Simulation summary

compound  system  theory  remark  result
Hf0.5Zr0.5O2 in the polar orthorhombic phase (space group Pca2_1, No. 29) with uncompensated V_O on 6.25% of O sites  no applied stress, random alloy modelled by one Hf16Zr16O60 SQS, single-domain, axis convention: 1 the longest axis, 3 parallel to P on the fluorite-referenced branch  LDA  not checked against measurements  elastic modulus C11 389 GPa; elastic modulus C22 368 GPa; elastic modulus C33 290 GPa; elastic modulus C23 118 GPa; elastic modulus C13 122 GPa; elastic modulus C12 169 GPa
amorphous In-Ga-O with In:Ga = 3:1  In atom (bonded to 6 O; to 5 O without the defect; 3.34 Å from the defect) at interstitial H (charge -1; as H on metal; nearest metals Ga at 1.5 Å, In at 2.3 Å, In at 2.5 Å, In at 3.3 Å and Ga at 3.4 Å)  r2SCAN  not checked against measurements; a learned potential made the glass; usually not the lowest form at this charge; includes a lasting rearrangement of the glass; without the cell's charged background, about 0.2 eV higher per unit of positive charge; with the core hole its sign may differ  initial-state In 1s core-level binding energy shift relative to the In average in the defect-free film 0.10 eV; initial-state chemical shift of the In 1s XPS binding energy from the same atom's defect-free value 0.05 eV